First-principles data

DFT (r2SCAN) gives Na2OsSbO6 [P-1] a volume per atom of 11.3 Å^3/atom.
r2SCAN+rVV10 gives the cesium lead arsenide CsPbAs [No. 160] a volume per atom of 37.0 Å^3/atom.